Formula; Space group; Case; Method; Remark; Result
the aqueous cleavage of the Si-O bond of Si(OH)3-OSi(OH)3 (a cluster model of SiO2) by acid hydrolysis with H3O⁺; -; 2 further explicit waters, etchant at 1 mol/L, associative path; r2SCAN-D4/SMD//B3LYP-D4; "this method missed its lab check; in ωB97M-V/SMD it lies below a neighboring minimum, so is no barrier from that side; probably too high, as the hydronium must stay beside the bond"; G(TS1) − G(separated reactants) for Si–O bond formation with H transfer at 25 °C 73.0 kJ mol⁻¹
aqueous conversion of [FeF4(H2O)2]⁻ (octahedral, sextet) to [FeF4]⁻ (tetrahedral, sextet); -; balanced by liquid water; PBE0-D3(BJ)/SMD//B3LYP-D4 with no outer waters; not checked against measurements; standard Gibbs free energy change at 25 °C -13.7 kJ mol⁻¹
InGaZnO4 in the amorphous phase; -; "Zn atom (with a share of the trapped electrons; neighbours O at 2.10, 2.12, 2.15 and 2.20 Å; nearest metal In at 2.86 Å; 2.15 Å from the defect) at an O vacancy holding one H (charge -1; as H on metal; the missing O was bonded to 1 In, 1 Ga and 1 Zn; nearest metals In at 1.9 Å, Ga at 2.1 Å, Zn at 2.1 Å, Ga at 2.8 Å and Ga at 3.2 Å)"; HSE06 on r2SCAN geometries; "such values missed their lab check; a learned potential made the glass; it may ionize in a larger cell; metals trap two of the electrons, and in HSE06 such forms are almost never as stable as charge +1"; "nuclear quadrupole coupling constant C_Q of ⁶⁷Zn 12.2 MHz; quadrupolar asymmetry parameter η_Q 0.25"
(001)-oriented polar orthorhombic Hf0.5Zr0.5O2 (space group Pca2_1) between short-circuited (110)-oriented molybdenum electrodes; -; 8 cation planes thick, ordered alloy, bcc Mo strained to fit the film, abrupt single-domain model, polarization counted from cubic fluorite, with 1/2 O removed and 1/2 F added for each outermost cation at its top interface, polarized toward the top interface; RPBE on r2SCAN+rVV10 geometries; "not checked against measurements; includes any change in the interface's reconstruction"; energy change from the stoichiometric interface (relative to O2 and F2 at 0 K, uncorrected) 0.15 eV per O replaced
first intermediate in the aqueous cleavage of the Si-N bond of SiF-NH at a corner of the cage Si4(NH)6, whose other corners bear H (a cluster model of silicon nitride) by OH⁻; -; "3 further explicit waters, etchant at 1 mol/L, associative path; at this point: adduct"; B3LYP-D4/C-PCM; -; "Si–N_LG distance (LG: leaving group) 1.786 Å; Si–O bond distance (new bond) 1.686 Å; angle subtended at the central atom by the added group and the leaving group 124 deg"
dried amorphous SiO2 with strained, exposed Si sites, 1.4 free OH/nm² and adsorbed NH2; -; coverage 0.69 per nm², intact; r2SCAN+rVV10; "one small patch, and a learned potential made the glass; the surface is metastable, as it has a lower form"; "Bader charge on the adsorbate (net, positive for electron loss) -0.17 e; vacuum level shift ΔE_vac due to adsorption -0.57 eV; adsorbate spin magnetic moment from Hirshfeld partitioning (absolute value) 0.70 μB"
the reaction cyclo[CH(O)CHCHCHCH]* → cyclo[CCHCH(O)CHCH]* + H* on Mo(321); -; -; RPBE//rev-vdW-DF2; -; intrinsic activation energy of the surface step, from the adsorbed reactant 1.02 eV
gas-phase dissociative electron attachment e⁻ + NEtMe2 → CH2NMe2⁻ + CH3; -; parent molecule: ethyldimethylamine; r2SCAN-D4//ωB97X-D3(BJ); not checked against measurements; reaction threshold energy from thermochemistry at 0 K 3.46 eV
gas-phase dissociative ionization e⁻ + B(NHMe)3 → B(NHMe)2 + NHMe⁺ (rearranged) + 2 e⁻; -; -; r2SCAN-D4//ωB97X-D3(BJ); not checked against measurements; reaction threshold energy from thermochemistry at 0 K 10.87 eV
aqueous oxidation of the Si-H bond of Si(OSiH3)3-H (a cluster model of silicon's native oxide) by peracetic acid with HF; -; 3 further explicit waters, etchant at 1 mol/L, its parts already together, multistep oxidation; ωB97M-V/C-PCM//B3LYP-D4; this method missed its lab check; "Gibbs free energy barrier at 25 °C (largest rise from the reactants or any preceding minimum) 121.9 kJ mol⁻¹; decadic logarithm of the Eyring–Polanyi rate per bond in s⁻¹ at 25 °C with the pre-formed etchant complex at 1 mol dm⁻³ -8.6"
In-Ga-Zn oxide (amorphous, 2:1:3 metal atomic ratio); -; "O atom (bonded to 2 In and 1 Ga; 2.42 Å from the defect) at an O vacancy holding two H (charge +2; as one H on metal and a hydroxyl; the missing O was bonded to 1 In and 3 Zn; nearest metals Zn at 1.7 Å, Zn at 2.2 Å, Zn at 2.2 Å, In at 2.5 Å and Zn at 3.0 Å)"; r2SCAN meta-GGA; "such values missed their lab check; a learned potential made the glass"; "¹⁷O quadrupole coupling constant (C_Q) 4.92 MHz; quadrupolar asymmetry parameter η_Q 0.54"
gas-phase dissociation AlCl2(dmp)⁻ → AlCl2 + dmp⁻; -; dmp: 3-dimethylaminopropyl; ωB97M-V//ωB97X-D3(BJ); "not checked against measurements; the ion is at best metastable; a dipole-bound anion wouldn't show in this basis"; E_diss at 0 K 4.15 eV
isolated neutral Ne–Pb atom pair; -; lowest electronic state found, relative to the separate atoms; scalar-relativistic MP2; not checked against measurements; "interatomic potential at 0.35 Å 3438.6 eV; interatomic potential at 0.4 Å 2417.1 eV; interatomic potential at 0.45 Å 1741.6 eV; interatomic potential at 0.5 Å 1275.1 eV; interatomic potential at 0.6 Å 712.4 eV; interatomic potential at 0.7 Å 421.2 eV"
OH-covered 4H-SiC (0001) face (one OH per topmost silicon atom); -; Al atom (bonded to 3 Cl, and to 3 O of the surface) of intact adsorbed AlCl3, coverage 1.02 per nm²; HSE06 ΔSCF on r2SCAN+rVV10 geometries; "its lab check passed, but had no case like this; an idealized termination; its calibration, in a metal, may not carry over"; Al 2p3/2 BE (vs. E_vac of the adsorbate-free surface, one-point calibration to experiment) 79.75 eV
the aqueous oxidation of the Ge-H bond of Ge(SiH3)F2-H (a cluster model of SiGe) by peracetic acid; -; 3 further explicit waters, etchant at 1 mol/L, multistep oxidation; PBE0-D3(BJ)/SMD//B3LYP-D4; "this method missed its lab check; the change with temperature is unreliable; ωB97M-V's barriers for Ge and SiGe are far above those from measured etch rates"; log10 of the pseudo-first-order Eyring rate constant per bond in s⁻¹ at 80 °C and 1 mol/L etchant -5.7
B-Ta2O5; C2/c, #15; cerium substitutional on tantalum, with the pure elements as reservoirs; rev-vdW-DF2 with HSE06 band edges; not checked against measurements; "midgap formation energy 0.68 eV; defect charge state q (E_F at midgap) -1 e"
(110) surface of silicon with every outermost atom terminated by a single hydrogen atom; -; etch step (*Si)(*SiH)2SiF + HF(g) + NH3(g) → (*Si)(*SiH)SiF2 + *SiH2 + NH3(g) (HF breaking the Si-Si chain bond, with NH3 as the proton's relay), 1.25 nm² cell; transition-state theory on rev-vdW-DF2//r2SCAN+rVV10; r2SCAN+rVV10 missed its lab check on barriers; "base-10 logarithm of the first-order rate constant in s⁻¹ for reaction of the adsorbed reactant at 25 °C -9.3; base-10 logarithm of the first-order rate constant in s⁻¹ for reaction of the adsorbed reactant at 250 °C -0.3; base-10 logarithm of the first-order rate constant in s⁻¹ for reaction of the adsorbed reactant at 600 °C 4.6"
perovskite BiScO3; -; stress-free, space group R3c, pseudocubic axes a ≤ b ≤ c; DFT (PBEsol); not checked against measurements; "average cation–anion–cation bond angle between linked octahedra 148.7 deg; max. cell-angle deviation from 90° 0.9 deg"
a-Al2O3 slab with 7.2 surface OH per nm²; -; reaction OH* + nPrCOOH → C4H7O2* + H2O (nPrCOOH = butanoic acid), 1.11 nm² cell, gas at 10 Pa; transition-state theory on r2SCAN+rVV10; "this method missed its lab check on sticking probabilities; one patch of a glass that a learned potential made; the slab has a lower form; with estimated vibrations"; "Arrhenius E_a of the reaction from the adsorbed state at 250 °C 0.56 eV; log10 of the pre-exponential factor for the reaction from the adsorbed state in s⁻¹ at 250 °C 12.8; decadic logarithm of the rate coefficient in s⁻¹ for reaction out of the adsorbed state at 250 °C 7.4; log10 of the reverse rate constant in s⁻¹ at 250 °C 11.3; log10 of the reactive uptake coefficient at 250 °C 0.0"
one Cr atom on a perfect, vacancy-free 1H-MoTe2 ML sheet (freestanding); -; -; RPBE on r2SCAN+rVV10 geometries; "the same calculation in r2SCAN+rVV10 missed its lab check; the top is a crossing of two electronic states"; energy of the transition state for crossing the sheet, with the free atom as zero 0.83 eV
zinc-blende SiGe; F-43m; H migration by the interstitial mechanism, an ordered alloy, path: the lowest for long-range travel, charge +1; HSE06 hybrid DFT; not checked against measurements; "lowest principal value of the elastic dipole difference, saddle point minus orientation-averaged ground state (positive = expansive) -4.0 eV; ΔP_2 (ΔP_1 ≤ ΔP_2 ≤ ΔP_3), principal values of the saddle-point elastic dipole minus the orientation-averaged ground-state dipole, positive = expansive -3.3 eV; highest principal value of the activation elastic dipole tensor (saddle point minus orientation-averaged ground state, positive for expansion) -1.6 eV"
cubic CoSi; P213, #198; fluorine trapped by the cobalt vacancy, F next to 1 Si, including the vacancy's formation, F taken from HF with release of H2, removed Co referred to the pure element; r2SCAN meta-GGA; not checked against measurements; "heat of solution without zero-point correction 4.04 eV; zero-point-corrected energy of solution ΔE_sol 3.98 eV"
HF-induced splitting of GaCl2(H2O)-PH2 (GaP model cluster) at its Ga–P bond under aqueous conditions; -; 3 further explicit waters, etchant at 1 mol/L, a path on which the metal first binds the new group; PBE0-D3(BJ)/SMD//B3LYP-D4; "this method missed its lab check; the metal has fewer neighbors than in many solids, so may react far more easily than its film; the metal may hold too few waters; ωB97M-V's barriers on metals are below measured ones"; "Gibbs free energy barrier at 25 °C (largest rise from the reactants or any preceding minimum) 33.9 kJ mol⁻¹; log10 of the pseudo-first-order Eyring rate constant per bond in s⁻¹ at 25 °C and 1 mol/L etchant 6.9"
clean Ru(0001); -; "(cyclopentadienyl)tris(dimethylamido)hafnium adsorbed on a full inhibitor layer of 1,2,4-triazole (bound by triazole → C2H3N3*; 3.8 per nm²), less one molecule per cell,, 1.57 nm² cell"; rev-vdW-DF2//r2SCAN+rVV10; not checked against measurements; molecular adsorption energy (negative if bound) -1.04 eV